We ran r2SCAN+rVV10 on calcium lanthanum telluride (Ca4LaTe5) in I4/m, no. 87 and found that its K_0 is 45 GPa.
We ran r2SCAN+rVV10 on the (001) face of CrO5P in P4/n, no. 85 and found that its ionisation energy is 7.7 eV.